First-principles data

The etch step (*O)3Si(OH) + HF(g) + H2O(g) → (*O)2SiF(OH) + *OH + H2O(g) (HF breaking the Si-O back bond, with H2O as the proton's relay) on OH-covered amorphous SiO$_{2}$ (4.1 nm⁻²) (at a site where one Si atom starts bonded to O at 1.59, O at 1.61, O at 1.64, O at 1.65 Å, 1.45 nm² cell) was studied in HSE06-D3(BJ)//r²SCAN+rVV10 (remark: not checked against measurements; one patch of a glass that a learned potential made; one site of one small amorphous model; the surface is metastable, as it has a lower form), where its total binding energy of the two co-adsorbed molecules before reaction (negative if bound) equals -1.35 eV, its ΔE$_{rxn}$ (separated reactants → separated products) equals -1.02 eV, its energy of the separated products relative to the separated reactants, at the most favourable site found equals -1.36 eV and its energy change from the separated reactants to the products as adsorbed, desorption not included equals -1.77 eV.